Calculated properties

Calculations on Mo3SnS6Se2 (P3m1, no. 156) with r2SCAN+rVV10 yield a unit cell dimension a of 3.311 Å and a lattice parameter c of 24.97 Å. Calculations on Y6Te3Se2 (C2/m, no. 12) with r2SCAN yield a unit cell dimension a of 7.187 Å, a b of 4.150 Å and a lattice parameter c of 20.95 Å.